At the PET-OMat-S (machine-learned potential) level, Co4Ta2Si3Ge (Amm2) (remark: without LO-TO splitting) shows a highest Γ-point phonon frequency of 524 1/cm. At the optB88-vdW level, rhombohedral Al$_{2}$CO (R$\bar{3}$m) shows a calculated E$_{gap}$ of 0.83 eV.